Relaxed structures from a DFT study of AlH(CH3)2 adsorbed on Al/Ni-terminated NiAl(110) precovered with 3.2 PF3 per nm²

They can include metastable forms and reference structures, such as a clean host or a free molecule. Learned potentials proposed many of the starting structures, and made any amorphous part.

A slab (Al33C2F9H7Ni32P3), relaxed in rev-vdW-DF2 with the first 32 atoms held:
86
Lattice="9.9787 0 0 -3.3262 9.408 0 0 0 25" pbc="T T F"
Ni 0 0 6
Al 2.495 0 6
Ni 4.989 0 6
Al 7.484 0 6
Al -0.832 2.352 6
Ni 1.663 2.352 6
Al 4.158 2.352 6
Ni 6.652 2.352 6
Ni -1.663 4.704 6
Al 0.832 4.704 6
Ni 3.326 4.704 6
Al 5.821 4.704 6
Al -2.495 7.056 6
Ni 0 7.056 6
Al 2.495 7.056 6
Ni 4.989 7.056 6
Al 0.832 1.176 8.037
Ni 3.326 1.176 8.037
Al 5.821 1.176 8.037
Ni 8.316 1.176 8.037
Ni 0 3.528 8.037
Al 2.495 3.528 8.037
Ni 4.989 3.528 8.037
Al 7.484 3.528 8.037
Al -0.832 5.88 8.037
Ni 1.663 5.88 8.037
Al 4.158 5.88 8.037
Ni 6.653 5.88 8.037
Ni -1.663 8.232 8.037
Al 0.832 8.232 8.037
Ni 3.326 8.232 8.037
Al 5.821 8.232 8.037
Ni 0.007 0.02 10.011
Ni 6.631 2.336 10.045
Ni 3.319 4.678 10.046
Al -2.488 7.064 10.012
Ni 0.017 7.069 10.012
Al 2.516 0.029 10.055
Ni 4.982 0.005 10.088
Ni 1.671 2.346 10.088
Al 4.154 2.346 10.122
Al -0.824 2.377 10.076
Ni -1.65 4.701 10.06
Al 0.813 4.678 10.074
Al 5.806 4.682 10.071
Al 2.517 7.071 10.076
Ni 4.983 7.068 10.061
Al 4.14 9.382 10.074
Ni 8.298 1.165 11.934
Ni 1.66 5.858 11.934
Ni 6.683 5.923 11.915
Ni -1.639 8.264 11.966
Al 0.776 1.175 12.124
Al 5.83 1.16 12.116
Al 2.476 3.529 12.117
Al 7.466 3.523 12.057
Al 4.159 5.862 12.058
Al -0.844 5.957 12.097
Al 0.852 8.177 12.126
Al 5.901 8.246 12.097
Ni 3.293 1.125 12.177
Ni 5.001 3.547 12.265
Ni -0.041 3.57 12.276
Ni 3.383 8.209 12.276
H 3.407 1.276 13.713
Al -0.966 9.204 14.206
P 5.071 3.649 14.348
P -0.279 3.821 14.329
P 3.71 8.08 14.328
H 0.013 0.923 14.933
F -0.851 5.204 14.881
H 0.885 7.347 14.888
F 5.209 8.022 14.872
F 5.888 4.81 15.048
F 5.671 2.448 15.188
F 8.708 2.904 15.158
F 3.737 3.81 15.186
F 3.195 6.837 15.166
F 0.958 3.741 15.305
C 0.208 8.08 15.341
F 3.214 9.218 15.302
C 0.936 0.528 15.373
H 1.376 1.307 16.015
H -0.485 7.511 15.982
H 0.801 8.743 15.993
H -2.687 9.094 16.02

A slab (Al33C2F9H7Ni32P3), relaxed in rev-vdW-DF2 with the first 32 atoms held:
86
Lattice="9.9787 0 0 -3.3262 9.408 0 0 0 25" pbc="T T F"
Ni 0 0 6
Al 2.495 0 6
Ni 4.989 0 6
Al 7.484 0 6
Al -0.832 2.352 6
Ni 1.663 2.352 6
Al 4.158 2.352 6
Ni 6.652 2.352 6
Ni -1.663 4.704 6
Al 0.832 4.704 6
Ni 3.326 4.704 6
Al 5.821 4.704 6
Al -2.495 7.056 6
Ni 0 7.056 6
Al 2.495 7.056 6
Ni 4.989 7.056 6
Al 0.832 1.176 8.037
Ni 3.326 1.176 8.037
Al 5.821 1.176 8.037
Ni 8.316 1.176 8.037
Ni 0 3.528 8.037
Al 2.495 3.528 8.037
Ni 4.989 3.528 8.037
Al 7.484 3.528 8.037
Al -0.832 5.88 8.037
Ni 1.663 5.88 8.037
Al 4.158 5.88 8.037
Ni 6.653 5.88 8.037
Ni -1.663 8.232 8.037
Al 0.832 8.232 8.037
Ni 3.326 8.232 8.037
Al 5.821 8.232 8.037
Al 2.515 0.033 10.046
Al 4.145 2.328 10.047
Ni 6.648 2.349 10.005
Ni 3.325 4.712 10.004
Ni -3.324 9.406 9.992
Al -0.817 2.374 10.057
Ni 1.664 2.363 10.107
Al 0.806 4.685 10.053
Al 5.834 4.732 10.056
Ni 8.307 4.697 10.097
Al 7.47 7.03 10.063
Ni 0.013 7.091 10.075
Al 2.511 7.084 10.088
Ni 4.982 7.053 10.118
Al 4.134 9.381 10.056
Ni 1.644 9.376 10.174
Ni 8.297 1.166 11.914
Ni 4.99 3.545 11.919
Ni 1.647 5.852 11.922
Ni -1.642 8.292 11.94
Al 0.776 1.155 12.07
Ni 3.319 1.188 12.133
Al 5.814 1.236 12.095
Al 7.467 3.466 12.077
Al 2.536 3.557 12.096
Al -0.844 5.918 12.069
Al 4.093 5.86 12.105
Al 5.906 8.254 12.072
Ni 0.004 3.53 12.227
Ni 6.628 5.839 12.236
Ni 3.392 8.285 12.256
Al 0.856 8.156 12.351
H 3.533 1.38 13.655
Al -0.864 9.303 14.072
P 0.115 3.58 14.296
P 6.474 5.572 14.289
P 3.741 8.629 14.279
H 1.22 7.11 14.351
C 0.505 7.881 14.675
F 5.234 8.813 14.819
F 6.467 0.52 14.985
F 1.514 3.369 15.027
F 6.942 4.206 14.962
F 5.056 5.612 15.008
F -0.285 4.893 15.102
H -0.309 7.291 15.128
F -0.727 2.571 15.178
F 7.217 6.54 15.305
F 3.313 7.607 15.413
H 1.004 8.454 15.474
H 0.597 0.741 15.718
C 1.603 0.314 15.787
H 2.233 1.022 16.349
H -1.797 8.794 16.375

A slab (Al33C2F9H7Ni32P3), relaxed in rev-vdW-DF2 with the first 32 atoms held:
86
Lattice="9.9787 0 0 -3.3262 9.408 0 0 0 25" pbc="T T F"
Ni 0 0 6
Al 2.495 0 6
Ni 4.989 0 6
Al 7.484 0 6
Al -0.832 2.352 6
Ni 1.663 2.352 6
Al 4.158 2.352 6
Ni 6.652 2.352 6
Ni -1.663 4.704 6
Al 0.832 4.704 6
Ni 3.326 4.704 6
Al 5.821 4.704 6
Al -2.495 7.056 6
Ni 0 7.056 6
Al 2.495 7.056 6
Ni 4.989 7.056 6
Al 0.832 1.176 8.037
Ni 3.326 1.176 8.037
Al 5.821 1.176 8.037
Ni 8.316 1.176 8.037
Ni 0 3.528 8.037
Al 2.495 3.528 8.037
Ni 4.989 3.528 8.037
Al 7.484 3.528 8.037
Al -0.832 5.88 8.037
Ni 1.663 5.88 8.037
Al 4.158 5.88 8.037
Ni 6.653 5.88 8.037
Ni -1.663 8.232 8.037
Al 0.832 8.232 8.037
Ni 3.326 8.232 8.037
Al 5.821 8.232 8.037
Al 4.146 2.334 10.021
Ni -0.016 7.062 10.018
Ni -3.315 9.394 10.019
Al 7.5 0.028 10.08
Ni 1.643 2.31 10.05
Al 9.123 2.33 10.088
Ni 6.661 2.357 10.068
Ni -1.639 4.731 10.055
Al 0.854 4.728 10.081
Ni 3.33 4.713 10.069
Al 5.853 4.748 10.067
Al 2.482 7.025 10.088
Ni 5.007 7.087 10.053
Al 7.483 7.053 10.119
Al -0.838 9.398 10.051
Ni 1.631 9.374 10.051
Ni 0.003 3.535 11.945
Ni 4.99 3.527 11.89
Ni 3.334 8.235 11.945
Al 5.759 1.145 12.047
Al 2.488 3.458 12.047
Ni -1.608 8.307 12.041
Al 0.753 1.174 12.139
Ni 3.315 1.159 12.077
Al 7.491 3.579 12.079
Al -0.785 5.91 12.124
Al 4.207 5.903 12.079
Al 0.858 8.156 12.14
Al 5.836 8.283 12.124
Ni 8.2 1.23 12.322
Ni 1.757 5.787 12.324
Ni 6.675 5.908 12.306
H 3.66 1.658 13.484
Al 2.598 0.142 14.214
P 7.776 1.346 14.357
P 2.01 5.427 14.359
P 6.633 5.841 14.382
F 6.256 1.49 14.841
F 2.648 4.04 14.843
H 0.699 1.897 14.919
H 1.567 8.348 14.91
F 5.809 4.711 15.128
F 8.339 2.528 15.25
F -2 5.676 15.202
F 2.941 6.35 15.248
F 6.069 7.072 15.207
F 8.145 0.152 15.32
F 0.763 5.382 15.324
C 1.304 1.098 15.367
C 0.613 8.654 15.362
H 0.626 0.389 15.866
H 0.175 7.78 15.869
H 1.925 1.572 16.148
H 0.858 9.402 16.137

A slab (Al33C2F9H7Ni32P3), relaxed in rev-vdW-DF2 with the first 32 atoms held:
86
Lattice="9.9787 0 0 -3.3262 9.408 0 0 0 25" pbc="T T F"
Ni 0 0 6
Al 2.495 0 6
Ni 4.989 0 6
Al 7.484 0 6
Al -0.832 2.352 6
Ni 1.663 2.352 6
Al 4.158 2.352 6
Ni 6.652 2.352 6
Ni -1.663 4.704 6
Al 0.832 4.704 6
Ni 3.326 4.704 6
Al 5.821 4.704 6
Al -2.495 7.056 6
Ni 0 7.056 6
Al 2.495 7.056 6
Ni 4.989 7.056 6
Al 0.832 1.176 8.037
Ni 3.326 1.176 8.037
Al 5.821 1.176 8.037
Ni 8.316 1.176 8.037
Ni 0 3.528 8.037
Al 2.495 3.528 8.037
Ni 4.989 3.528 8.037
Al 7.484 3.528 8.037
Al -0.832 5.88 8.037
Ni 1.663 5.88 8.037
Al 4.158 5.88 8.037
Ni 6.653 5.88 8.037
Ni -1.663 8.232 8.037
Al 0.832 8.232 8.037
Ni 3.326 8.232 8.037
Al 5.821 8.232 8.037
Ni 4.984 0.004 10.011
Ni 1.661 2.353 10.045
Ni -1.658 4.7 10.033
Ni 3.334 4.694 10.036
Ni 5.005 7.045 10.032
Ni -3.314 9.404 10.036
Ni 6.651 2.335 10.069
Al -0.813 2.369 10.076
Al 4.181 2.36 10.082
Al 0.822 4.68 10.076
Al 5.818 4.669 10.073
Al -2.462 7.07 10.073
Ni 0.016 7.062 10.069
Al 2.516 7.077 10.079
Al -0.832 9.383 10.082
Al 4.145 9.381 10.079
Ni 3.339 1.167 11.947
Ni 8.337 1.169 11.941
Ni 1.677 5.862 11.942
Ni 6.679 5.861 11.927
Al 5.832 1.124 12.134
Al 0.856 1.152 12.076
Al 2.525 3.514 12.076
Al 7.517 3.515 12.097
Al -0.808 5.853 12.097
Al 4.175 5.867 12.071
Al 0.884 8.239 12.134
Al 5.839 8.22 12.071
Ni 3.388 8.188 12.238
Ni 0.047 3.494 12.293
Ni 5.016 3.52 12.28
Ni -1.648 8.209 12.28
H 4.2 7.622 13.441
P 0.2 3.379 14.361
P 4.996 3.661 14.35
P -1.789 8.179 14.35
Al 2.828 8.572 14.558
H 7.562 1.339 15.014
F 4.308 4.916 15.048
H 1.26 6.508 15.004
F 6.777 8.408 15.048
F 0.139 1.967 15.084
F 1.516 3.889 15.089
F 4.296 2.546 15.231
F 6.353 3.738 15.164
F -1.41 6.874 15.164
F -0.972 9.21 15.233
F -0.836 4.118 15.294
C 7.066 0.556 15.601
C 1.828 7.237 15.595
H 7.848 0.052 16.198
H 2.567 6.671 16.19
H 6.373 1.034 16.312
H 1.143 7.723 16.308

A slab (Al33C2F9H7Ni32P3), relaxed in rev-vdW-DF2 with the first 32 atoms held:
86
Lattice="9.9787 0 0 -3.3262 9.408 0 0 0 25" pbc="T T F"
Ni 0 0 6
Al 2.495 0 6
Ni 4.989 0 6
Al 7.484 0 6
Al -0.832 2.352 6
Ni 1.663 2.352 6
Al 4.158 2.352 6
Ni 6.652 2.352 6
Ni -1.663 4.704 6
Al 0.832 4.704 6
Ni 3.326 4.704 6
Al 5.821 4.704 6
Al -2.495 7.056 6
Ni 0 7.056 6
Al 2.495 7.056 6
Ni 4.989 7.056 6
Al 0.832 1.176 8.037
Ni 3.326 1.176 8.037
Al 5.821 1.176 8.037
Ni 8.316 1.176 8.037
Ni 0 3.528 8.037
Al 2.495 3.528 8.037
Ni 4.989 3.528 8.037
Al 7.484 3.528 8.037
Al -0.832 5.88 8.037
Ni 1.663 5.88 8.037
Al 4.158 5.88 8.037
Ni 6.653 5.88 8.037
Ni -1.663 8.232 8.037
Al 0.832 8.232 8.037
Ni 3.326 8.232 8.037
Al 5.821 8.232 8.037
Ni 1.662 2.341 10.003
Ni -1.65 4.719 10.015
Ni 4.988 7.057 10.012
Ni 1.656 9.393 10.021
Al 7.498 0.031 10.06
Ni 9.976 0.002 10.106
Al 9.134 2.337 10.072
Al 4.177 2.365 10.073
Ni 6.652 2.358 10.117
Al 0.854 4.718 10.068
Ni 3.338 4.695 10.103
Al 5.812 4.684 10.071
Al 2.48 7.026 10.07
Al -2.475 7.084 10.07
Ni -0.002 7.056 10.075
Al -0.847 9.378 10.074
Ni 3.331 1.153 11.95
Ni 6.668 5.896 11.943
Ni 3.328 8.254 11.925
Ni 0.012 3.52 11.961
Al 5.794 1.133 12.102
Al 0.872 1.206 12.099
Al 2.47 3.467 12.084
Al 7.517 3.586 12.089
Al -0.809 5.842 12.107
Al 4.19 5.917 12.098
Al 0.846 8.232 12.127
Al 5.771 8.205 12.091
Ni 8.32 1.194 12.233
Ni 5.002 3.525 12.233
Ni 1.677 5.851 12.205
Ni -1.695 8.231 12.245
H 2.687 5.668 13.374
P 8.411 1.312 14.302
P 4.935 3.543 14.312
P -1.806 8.038 14.301
Al 1.172 5.97 14.616
F -0.163 1.215 15.041
F 7.931 2.629 15.049
F -1.136 6.741 15.024
H 1.633 8.559 15.004
F 5.184 2.203 15.128
F 3.6 3.947 15.084
F 5.893 4.488 15.147
F 6.785 7.872 15.056
F 7.645 0.28 15.221
H 0.993 3.44 15.197
F -1.164 9.097 15.282
C 1.784 7.603 15.528
C 0.719 4.388 15.678
H 2.872 7.508 15.692
H -0.359 4.355 15.896
H 1.302 7.682 16.516
H 1.251 4.443 16.642

A slab (Al33C2F9H7Ni32P3), relaxed in rev-vdW-DF2 with the first 32 atoms held:
86
Lattice="9.9787 0 0 -3.3262 9.408 0 0 0 25" pbc="T T F"
Ni 0 0 6
Al 2.495 0 6
Ni 4.989 0 6
Al 7.484 0 6
Al -0.832 2.352 6
Ni 1.663 2.352 6
Al 4.158 2.352 6
Ni 6.652 2.352 6
Ni -1.663 4.704 6
Al 0.832 4.704 6
Ni 3.326 4.704 6
Al 5.821 4.704 6
Al -2.495 7.056 6
Ni 0 7.056 6
Al 2.495 7.056 6
Ni 4.989 7.056 6
Al 0.832 1.176 8.037
Ni 3.326 1.176 8.037
Al 5.821 1.176 8.037
Ni 8.316 1.176 8.037
Ni 0 3.528 8.037
Al 2.495 3.528 8.037
Ni 4.989 3.528 8.037
Al 7.484 3.528 8.037
Al -0.832 5.88 8.037
Ni 1.663 5.88 8.037
Al 4.158 5.88 8.037
Ni 6.653 5.88 8.037
Ni -1.663 8.232 8.037
Al 0.832 8.232 8.037
Ni 3.326 8.232 8.037
Al 5.821 8.232 8.037
Ni 4.984 0.004 10.021
Al 7.488 0.007 10.037
Ni 1.671 2.349 10.008
Al 9.143 2.346 10.033
Ni 8.31 4.71 10.007
Ni 4.994 7.051 10.011
Al 4.176 2.37 10.081
Ni 6.635 2.363 10.074
Al 0.846 4.725 10.071
Ni 3.326 4.702 10.109
Al 5.803 4.681 10.074
Al 2.479 7.036 10.076
Al -2.482 7.081 10.079
Ni 0 7.056 10.109
Ni -3.308 9.398 10.071
Al -0.845 9.385 10.08
Ni -0.009 3.515 11.947
Ni 6.64 5.876 11.94
Ni 3.33 1.167 11.95
Ni 8.315 1.176 11.962
Ni 3.337 8.256 11.951
Al 0.816 1.223 12.118
Al 2.48 3.467 12.094
Al 7.535 3.525 12.117
Al -0.885 5.845 12.092
Al 4.171 5.937 12.097
Al 5.784 8.231 12.127
Al 0.869 8.265 12.109
Al 5.832 1.149 12.153
Ni 5.004 3.538 12.24
Ni 1.648 5.861 12.238
Ni -1.669 8.247 12.247
P 5.176 3.688 14.313
P 1.503 5.652 14.294
P -1.712 8.406 14.328
F 0.852 0.211 15.016
F 6.597 3.56 15.008
F 1.984 4.326 15.024
F 4.753 5.041 15.03
F 0.105 5.745 15.039
H 4.181 9.329 15.003
H 5.785 0.373 15.135
F -0.355 8.564 15.132
F -2.352 7.26 15.207
F 4.392 2.703 15.265
F 2.284 6.67 15.265
C 6.707 0.185 15.713
H 6.993 1.139 16.187
H 5.378 6.991 16.933
Al 3.072 8.181 17.053
C 4.548 7.041 17.655
H 1.66 8.135 17.8
H 4.218 6.011 17.864
H 4.966 7.43 18.6

A slab (Al32F9Ni32P3), relaxed in rev-vdW-DF2 with the first 32 atoms held:
76
Lattice="9.9787 0 0 -3.3262 9.408 0 0 0 25" pbc="T T F"
Ni 0 0 6
Al 2.495 0 6
Ni 4.989 0 6
Al 7.484 0 6
Al -0.832 2.352 6
Ni 1.663 2.352 6
Al 4.158 2.352 6
Ni 6.652 2.352 6
Ni -1.663 4.704 6
Al 0.832 4.704 6
Ni 3.326 4.704 6
Al 5.821 4.704 6
Al -2.495 7.056 6
Ni 0 7.056 6
Al 2.495 7.056 6
Ni 4.989 7.056 6
Al 0.832 1.176 8.037
Ni 3.326 1.176 8.037
Al 5.821 1.176 8.037
Ni 8.316 1.176 8.037
Ni 0 3.528 8.037
Al 2.495 3.528 8.037
Ni 4.989 3.528 8.037
Al 7.484 3.528 8.037
Al -0.832 5.88 8.037
Ni 1.663 5.88 8.037
Al 4.158 5.88 8.037
Ni 6.653 5.88 8.037
Ni -1.663 8.232 8.037
Al 0.832 8.232 8.037
Ni 3.326 8.232 8.037
Al 5.821 8.232 8.037
Ni 9.966 0.007 10.021
Ni 6.646 2.355 10.049
Ni 3.331 4.699 10.049
Ni 0.011 7.046 10.021
Al -2.493 7.059 10.035
Al -0.835 9.404 10.036
Al -0.818 2.373 10.08
Ni 1.65 2.353 10.056
Al 4.167 2.366 10.081
Ni -1.65 4.702 10.057
Al 0.819 4.685 10.083
Al 5.813 4.693 10.081
Al 2.51 7.076 10.08
Ni 4.983 7.068 10.057
Ni 1.669 9.397 10.056
Al 4.144 9.39 10.083
Ni 8.319 1.184 11.945
Ni 1.669 5.886 11.945
Ni 3.306 1.148 11.952
Ni 6.677 5.915 11.954
Ni -1.665 8.229 11.974
Al 0.841 1.13 12.135
Al 5.817 1.169 12.087
Al 2.488 3.522 12.087
Al 7.48 3.537 12.086
Al -0.837 5.918 12.142
Al 4.167 5.88 12.085
Al 0.785 8.225 12.135
Al 5.859 8.239 12.142
Ni 0 3.526 12.257
Ni 4.989 3.529 12.26
Ni 3.324 8.232 12.257
P -0.028 3.486 14.339
P 4.959 3.489 14.343
P 3.296 8.191 14.339
F 5.508 2.216 15.115
F 0.7 2.317 15.124
F 8.564 3.393 15.106
F 3.576 3.597 15.114
F 3.686 6.856 15.106
F 1.947 8.472 15.124
F 5.738 4.579 15.177
F 0.572 4.69 15.17
F 4.219 9.169 15.17
